compound & space group & system & theory & remark & result \\
\hline
gaseous AlClF2 & - & 10 Pa partial pressure, N$_{2}$ buffer gas at 100 Pa & unimolecular rate theory on r2SCAN-D4//PBE0-D3(BJ) & the same calculation in ωB97M-V missed its lab check on main-group rates & upper-limit log10 k$_{tot}$ (k$_{tot}$ in s⁻¹), single-step unimolecular dissociation, all channels, 100 °C -52.5; upper-limit log10 k$_{tot}$ (k$_{tot}$ in s⁻¹), single-step unimolecular dissociation, all channels, 200 °C -38.7; upper-limit log10 k$_{tot}$ (k$_{tot}$ in s⁻¹), single-step unimolecular dissociation, all channels, 300 °C -29.8; upper-limit log10 k$_{tot}$ (k$_{tot}$ in s⁻¹), single-step unimolecular dissociation, all channels, 400 °C -23.5 \\
theta-Al$_{2}$O$_{3}$ & - & Si atom occupying an Al lattice site (Si$_{Al}$), charge-state-specific ground-state geometry & HSE06 & not checked against measurements & relaxation volume for q = +1, E$_{F}$ at the VBM -1.7 Å³; relaxation volume (charge state +1, electron reservoir at the CBM) 5.5 Å³; gradient of formation energy against tensile biaxial strain, (001) plane, charge +1, p-type limit (E$_{F}$ at VBM) 18 meV/%; ∂E$_{form}$/∂ε for [100] uniaxial loading with free lateral relaxation, tensile strain positive, charge +1, Fermi energy at the VBM -8 meV/% \\
gaseous TiFCl2 & - & name: dichlorofluorotitanium & B2GP-PLYP-D3(BJ)//ωB97X-D3(BJ) & not checked against measurements & adiabatic ionization potential 8.99 eV; vertical electron affinity (VEA) 1.33 eV; adiabatic electron affinity (EA_a) 1.72 eV; anion vertical detachment energy 2.16 eV \\
S + Sn system (two neutral atoms in free space) & - & lowest electronic state found, classical scattering, repulsive part of the potential, vs. center-of-mass energy & scalar-relativistic CCSD(T) & not checked against measurements & MTCS at 100 eV 4.14 Å²; MTCS at 300 eV 2.48 Å²; MTCS at 1000 eV 1.31 Å²; MTCS at 3000 eV 0.631 Å² \\
HfO2 & Pca21 & Si on Hf's site, charge -1, spin 1/2, about C1 symmetry, nucleus: Hf with 7 O at 2.10 to 2.25 Å, 3.28 Å from the atom with the most spin & PBEsol on HSE06 geometries & the electron may be partly the host's own & site spin magnetisation (Voronoi-cell integration) 0.010 electrons \\
the reaction AlH2(CH3CH(CH3)O)* → AlH2* + CH3CH(CH3)O* on Al-terminated γ-TiAl(110) & - & - & optB88-vdW//rev-vdW-DF2 & the same calculation in rev-vdW-DF2 missed its lab check & barrier height from the adsorbed reactant to the transition state 0.55 eV; apparent activation energy relative to the gas-phase reactant -1.84 eV \\
Cu atom inserted into amorphous MgAl$_{2}$O$_{4}$ & - & net charge -1, Fermi energy at midgap, cell average over ground-state sites & PBEsol on r2SCAN geometries & not checked against measurements; a learned potential made the glass & solution energy relative to bulk Cu 3.73 eV; solution energy relative to an isolated Cu atom -0.34 eV \\
clean Si$_{0.5}$Ge$_{0.5}$(001)-(2×1) at the in-plane lattice constant of Si (−2.0% strain) & - & reaction AsH3(g) → AsH2* + H* (dissociative adsorption; AsH2 goes to the Ge atom and H to the Si atom) at the two atoms of one dimer (bare Si and bare Ge), 2.36 nm² surface cell & r2SCAN+rVV10 & not checked against measurements; one random arrangement of the alloy; the adsorbed state is at another site & adsorption energy prior to reaction, negative for binding -1.08 eV \\
non-crystalline In–Ga–Zn oxide with [In]:[Ga]:[Zn] = 4:2:3 & - & O atom (bonded to 1 In and 2 Zn; to 1 In and 3 Zn without the defect; 2.92 Å from the defect) at an O vacancy holding one H (charge +1; as H on metal; the missing O was bonded to 3 In and 1 Zn; nearest metals In at 2.1 Å, In at 2.3 Å, Zn at 2.3 Å, In at 2.4 Å and Zn at 3.2 Å) & r²SCAN & such values missed their lab check; a learned potential made the glass & ¹⁷O quadrupole coupling C_Q (eQV_zz/h) 4.27 MHz; η$_{Q}$ 0.62 \\
gaseous AlCl2(NSi2H6) & - & name: dichloro(disilylamido)aluminium & CCSD(T)//ωB97X-D3(BJ) & - & IP_vert 10.27 eV \\
an O vacancy near the interface of amorphous Al2O3 on amorphous InGaZnO4 & - & 2.5 Å into the amorphous InGaZnO4 from interface 2, at a site bonded to 1 Ga + 2 In + 1 Zn & HSE06 & one site in one model & net spin moment, q = +1 1 Bohr magnetons; shortest distance between neighboring atoms across the vacancy, Zn-In, charge state +1 3.36 Å; Hirshfeld spin moment of the Ga atom carrying the most spin, charge state +1 0.34 Bohr magnetons \\
amorphous SiO$_{2}$ with 4.1 OH/nm² & - & reaction O-[C6H12BO2]* + MoCl5 → O-MoCl4* + [C6H12BO2]Cl at a full inhibitor layer of pinacolborane (bound by HBpin + H* → BC6H12O2* + H2; 2.8 per nm²), less one molecule per cell,, in-plane cell area 1.45 nm², pressure of the gas 10 Pa & transition-state theory on optB88-vdW//r2SCAN+rVV10 & not checked against measurements; one patch of a glass that a learned potential made; the slab has a lower form; with estimated vibrations & lg(r$_{net}$ / s⁻¹) per site, competing pathways excluded, T = 250 °C -9.7; lg(r$_{net}$ / s⁻¹) per site, competing pathways excluded, T = 400 °C -7.7; lg(r$_{net}$ / s⁻¹) per site, competing pathways excluded, T = 550 °C -6.4 \\